Calculated properties

r²SCAN predicts that Be$_{4}$TeO$_{7}$ (F$\bar{4}$3m, No. 216) has a powder d$_{eff}$ of 0.10 pm/V, a max. d$_{SHG}$ (all polarizations parallel) of 0.14 pm/V and a Miller coefficient of 0.011 pm/V. r2SCAN+rVV10 predicts that Cs2MgHgI6 (P1) has an absolute value of the nuclear quadrupole coupling constant of mercury of 184 MHz and a highest ν$_{NQR}$(Hg) of 103 MHz. r²SCAN predicts that SiNF (Pmn21) has a powder d$_{eff}$ of 0.59 pm/V, a max. d$_{SHG}$ (all polarizations parallel) of 0.93 pm/V and a Miller coefficient of 0.092 pm/V. r²SCAN predicts that Ca2VO3 (P-3m1) has a Curie-Weiss temperature θ$_{CW}$ of -649 K. r²SCAN gives IrZnLa$_{2}$O$_{6}$ (R$\bar{3}$, No. 148) a theoretical E$_{gap}$ with SO coupling of 0.31 eV. HSE06 + spin-orbit coupling predicts that p-type conduction in Ba$_{2}$GeS$_{4}$ (Pnma, No. 62) has a peak relaxation-time-normalized power factor at 300 K with S at least 100 μV K⁻¹ in absolute value of 14 ×10¹⁰ W/(m K² s). r²SCAN predicts that Ba2CoN2 (I4/mmm) has an in-plane electron effective mass m*$_{ab}$ of 1.6 mₑ and an electron mass parallel to the c-axis of 4.9 mₑ. r²SCAN gives the 193Ir nuclear gamma resonance (NGR) spectrum of IrRh$_{3}$La$_{2}$P$_{4}$ (P$\bar{4}$m2, No. 115) an Ir quadrupole splitting of -2.78 mm/s, an electric field gradient V$_{zz}$ at Ir of -18.0 ×10²¹ V/m² and an EFG asymmetry parameter η at the Ir site of 0.00.